[HSE06-D3(BJ)//r2SCAN+rVV10] OH-terminated amorphous HfO2 (6.7 OH nm⁻²), reaction O-H* + HfCp(NMe2)3 → O-Hf(C5H5)(NMe2)2* + HNMe2 (HfCp(NMe2)3 = (cyclopentadienyl)tris(dimethylamido)hafnium) at a full inhibitor layer of iodoethane (bound by EtI → C2H5* + I*; 1.7 per nm²), 1.19 nm² cell (remark: not checked against measurements; one patch of a glass that a learned potential made): reaction energy (from the separated reactants to the separated products) = -1.17 eV
[r2SCAN+rVV10] α-cristobalite SiO2(101) with 4.9 single silanols per nm², etch step (*O)2ZrF2 + HF(g) + H2O(g) → (*O)ZrF3···*OH + H2O(g) (HF adding across the Zr-O back bond, with H2O as the proton's relay; once the site has reacted with 1 HF; Zr in place of the reacting Si atom; the site also has a dative bond to *OH), 1.63 nm² cell (remark: not checked against measurements; the product is barely a minimum): reaction energy (from the separated reactants to the adsorbed products, before desorption) = -1.69 eV, desorption energy of the gaseous product = 0.88 eV
[optB88-vdW//rev-vdW-DF2] reaction Co(acac)* → Co* + acac* on Co/Si-terminated CoSi(100), acac: acetylacetonate (remark: this method puts whole depositions too far uphill): reaction energy (each species adsorbed separately) = 0.50 eV
[r2SCAN+rVV10//rev-vdW-DF2] the reaction cyclo[CCH(O)CH2CH2CHCH]* → cyclo[CCH(O)CH2CHCHCH]* + H* on Ru(10-11) (remark: not checked against measurements): reaction energy (each species adsorbed separately) = -0.50 eV
[optB88-vdW//r2SCAN+rVV10] amorphous Si3N4 surface with 4.3 NH2 nm⁻² and 4.3 NH nm⁻², reaction Mo(CO)6 → Mo(CO)5* + CO at a full inhibitor layer of CF3COOH (bound by CF3COOH + NH2* → C2O2F3* + NH3; 3.4 per nm²), 1.16 nm² cell (remark: not checked against measurements; its edge-sharing tetrahedra may be unusually reactive; one patch of a glass that a learned potential made; the slab has a lower form): reaction energy (from the separated reactants to the adsorbed products) = 0.84 eV, reaction energy (from the separated reactants to the separated products) = 1.01 eV
[rev-vdW-DF2//r2SCAN+rVV10] bare W(110) slab, reaction C11H19O2* + H2O → Hthd + OH* at a full inhibitor layer of 2,2,6,6-tetramethyl-3,5-heptanedione (enol) (bound by Hthd → C11H19O2* + ½ H2; 1.3 per nm²), 1.48 nm² cell (remark: r2SCAN+rVV10 missed its lab check on layers' densities and losses): reaction energy (from the separated reactants to the adsorbed products) = -0.07 eV, reaction energy (from the separated reactants to the separated products) = 2.33 eV, reaction energy (from the separated reactants to the separated products, with the surface annealed) = 2.01 eV, desorption energy of the gaseous product = 2.40 eV
[HSE06-D3(BJ)//r2SCAN+rVV10] Si0.5Ge0.5(100)(2×1) with two Cl per dimer (one on each atom), etch step (*Ge)2(*GeCl)SiCl → the surface without it + SiCl2(g) (SiCl2 leaving, with its neighbour's Cl), at the Si that starts bonded to Cl at 2.04, Ge at 2.38, Ge at 2.39 and Ge at 2.46 Å, whose 2.39 Å bond breaks, whose 2.38 Å bond breaks, whose 2.46 Å bond breaks, 1.22 nm² cell (remark: r2SCAN+rVV10 missed its lab check on desorption; for the first to leave a perfect terrace; one random arrangement of the alloy): reaction energy (to the separated products) = 4.43 eV, desorption energy of the gaseous product = 0.91 eV
[r2SCAN+rVV10] disordered RuO2 layer on Ru(0001), with 3.8 OH per nm² (a model of ruthenium's native oxide), reaction TiCl4 → TiCl3* + Cl*, 1.57 nm² cell (remark: not checked against measurements; a structure isn't fully relaxed; one patch of a glass that a learned potential made; the reference surface relaxed to a lower form): reaction energy (from the separated reactants to the adsorbed products, with the surface annealed) = -1.54 eV